Calculated properties

Q: What does r²SCAN give for hexagonal Mg<sub>3</sub>RuGa<sub>3</sub>Ge<sub>2</sub> (No. 189)?
A: The mean density of states in a window of roughly ±0.2 eV centred on E<sub>F</sub> is 0.251 states/eV per atom.

Q: What does GGA-PBEsol give for hexagonal GaAg<sub>3</sub> (No. 187)?
A: The formation enthalpy is 0.0 eV atom⁻¹.

Task: estimate the GGA-PBEsol result for cubic Ca<sub>3</sub>AlO (No. 221).
Answer: atomic volume 22 Å3/atom

Q: What does MACE-MPA-0 (machine-learned potential) give for orthorhombic HfPdIn (No. 63)?
A: The bulk modulus B<sub>0</sub> is 112 GPa.

Task: estimate the GGA-PBEsol result for orthorhombic Ti<sub>3</sub>InB<sub>4</sub> (No. 47) (remark: without LO-TO splitting).
Answer: highest phonon wavenumber at q = 0 (without LO–TO splitting) 895 cm-1

Q: What does SevenNet-0 (machine-learned potential) give for TaNbRu4Cu2 (I4/mmm)?
A: The C44 is 25.00 GPa, the Poisson's ratio ν<sub>H</sub> in the Hill approximation is 0.448, the polycrystalline longitudinal sound velocity is 4.835 km s⁻¹, the isotropic aggregate V<sub>S</sub> is 1.487 km s⁻¹ and the Θ<sub>D</sub> (elastic) is 206.5 K.

Q: What does r²SCAN give for tetragonal TaZrWMo (No. 99)?
A: The room-temperature resistivity is 17 μΩ cm.

Q: What does vdW-DF2 give for hexagonal Zr<sub>3</sub>NiAuCuAl<sub>3</sub> (No. 174)?
A: The atomic volume is 18 Å3/atom.

Q: What does LDA give for RbAgC2 (P4/mmm)?
A: The atomic volume is 24 Å3/atom.

Task: estimate the GGA-PBEsol result for tetragonal CaAg<sub>2</sub>GeSi (No. 107).
Answer: room-temperature resistivity 9 μΩ cm

Task: estimate the GGA-PBEsol result for tetragonal ordered Mg<sub>0.25</sub>Hg<sub>0.5</sub>Zn<sub>0.25</sub>Te (No. 121).
Answer: formation enthalpy -0.4 eV atom⁻¹

Q: What does PET-OMat-S (machine-learned potential) give for cubic TiAgCuSn (No. 216)?
A: The formation enthalpy is 0.1 eV atom⁻¹.

Task: estimate the PET-MAD-S 1.6 (machine-learned potential) result for tetragonal LiAgAl<sub>2</sub>S<sub>4</sub> (No. 82).
Answer: bulk modulus B<sub>0</sub> 54 GPa

Task: estimate the HSE12 result for monoclinic RbNaTeBr<sub>4</sub>Cl<sub>2</sub> (No. 5).
Answer: bulk modulus B<sub>0</sub> 9 GPa

Q: What does GGA-PBEsol give for AlSc2Ga2N5 (R-3m)?
A: The atomic volume is 10 Å3/atom.

Q: What does r²SCAN give for orthorhombic Ta<sub>3</sub>Al<sub>5</sub> (No. 47)?
A: The mean density of states in a window of roughly ±0.2 eV centred on E<sub>F</sub> is 0.446 states/eV per atom.